Calculated properties

- CdZn2Se3 [Cc], (010) surface, ending in CdZnSe over Se: r²SCAN+rVV10 mean in-plane tensile surface stress 0.2 N/m
- alpha-alumina [R-3c], Nb-for-Al substitution: HSE emission linewidth at room temperature for hole capture by the 0 charge state 0.78 eV
- CaAl2O4 [P21/m], Ca vacancy: r²SCAN with HSE06 band edges unpaired electron count at charge -1 1, unpaired electron count at charge -2 0.00
- X2-erbium monosilicate [C2/c], (20-1) facet, O termination above O: r²SCAN (remark: 4f levels left out) energy of occupied surface states above the valence band maximum 0.16 eV, energy of the lowest unoccupied surface state below the CBM 0.52 eV, mean in-plane tensile surface stress 1.8 N/m